First-principles data

| compound | case | functional | remark | initial-state O 1s binding-energy shift (relative to its element's mean in the defect-free film) [eV] | initial-state O 1s binding-energy shift (relative to the same atom without the defect) [eV] |
|---|---|---|---|---|---|
| a-InGaZnO4 (low density, 5.24 g/cc) | O atom (neighbours Ga at 1.82 Å (which has 3 O), Zn at 1.92 Å (4 O), Ga at 1.95 Å (5 O); 2.71 Å from the defect) at interstitial H (charge -1; as H on metal; nearest metals Ga at 1.6 Å, Zn at 1.8 Å, Ga at 3.0 Å, Zn at 3.2 Å and Ga at 3.3 Å) | r2SCAN meta-GGA | not checked against measurements; a learned potential made the glass; usually not the lowest form at this charge; without the cell's charged background, about 0.2 eV higher per unit of positive charge; with the core hole its sign may differ | -0.27 | -0.29 |